r2SCAN+U predicts that cubic ZnCoAl4O8 (F-43m, #216) has a cell volume per atom of 9.5 Å3/atom.
r2SCAN predicts that tetragonal NbCd8Zn7Si16P32 (I-4, #82) has a cell volume per atom of 20.2 Å3/atom.
HSEsol gives monoclinic PbMg7Cd16Se16S8 (Pm, #6) a cell volume per atom of 26.4 Å3/atom.
r2SCAN gives monoclinic NaVF6 (C2/m, #12) a cell volume per atom of 15.6 Å3/atom.